DFT results

crystal  case  functional  remark  result
SiCl4 adsorbed on Si-terminated TaSi2(10-12)  -  RPBE//rev-vdW-DF2  the same calculation in rev-vdW-DF2 missed its lab check  adsorption energy (negative if bound) 0.22 eV; formation energy (against HCl(g), SiH4(g) and H2(g)) -2.53 eV
F2 adsorbed on Si0.5Ge0.5(100)-(2×1), with one Cl on each dimer atom  coverage 0.82 per nm², intact  ωB97M-V//r2SCAN+rVV10  not checked against measurements; one random arrangement of the alloy; at best metastable, as a reacted form is lower in r2SCAN+rVV10  adsorption energy (negative if bound) -0.04 eV
MoO2Cl2 adsorbed on bare anatase TiO2(101)  coverage 0.86 per nm², intact  RPA@PBEsol//r2SCAN+rVV10  not checked against measurements; partly dissociated, with a bond stretched by over 18%  adsorption energy (negative if bound) -1.33 eV
SOCl2 on hydroxylated monoclinic HfO2(-111) with 2.3 terminal and 2.3 bridging OH per nm²  not dissociated, surface concentration 0.76E14 cm-2  r2SCAN+rVV10  not checked against measurements; partly dissociated, with a bond stretched by over 18%; at best metastable, as a reacted form is lower in r2SCAN+rVV10  adsorption energy (negative if bound) -1.54 eV
TiCl4 adsorbed on bare CoSi2(111), ending in a Si-Co-Si trilayer  coverage 0.91 per nm², intact  vdW-DF2  not checked against measurements; at best metastable, as a reacted form is lower in r2SCAN+rVV10  adsorption energy (negative if bound) -0.03 eV
N2O adsorbed on Ir(111), with a quarter layer of O in fcc hollows (2×2)  coverage 0.98 per nm², intact  rev-vdW-DF2  not checked against measurements; at best metastable, as a reacted form is lower in r2SCAN+rVV10  adsorption energy (negative if bound) -0.57 eV
CO2 on the hydroxylated (0001) face of alpha-phase Al2O3 bearing 15.3 bridging OH nm⁻²  not dissociated, surface concentration 0.73E14 cm-2  rev-vdW-DF2//r2SCAN+rVV10  not checked against measurements  adsorption energy (negative if bound) -0.34 eV
BH2F* on Ru(0001)  -  RPBE//rev-vdW-DF2  the same calculation in rev-vdW-DF2 missed its lab check; a bond is so stretched that an adsorbate may be little more than its pieces  adsorption energy (negative if bound) -1.62 eV; formation energy (against BH3(g), HF(g) and H2(g)) -2.93 eV